Calculated properties

When Fe6 Ge1 Ir1 (space group P4/mmm) is calculated with r2SCAN, the free-carrier plasma frequency is 4.75 eV, the rms band velocity at the Fermi level is 4.22 ×10⁵ m/s, the product of resistivity and mean free path is 11.2 ×10⁻¹⁶ Ω m², the minimum unscreened plasma frequency is 4.74 eV, the max. plasma freq. is 4.78 eV and the ρλ along the most favorable axis is 10.9 ×10⁻¹⁶ Ω m².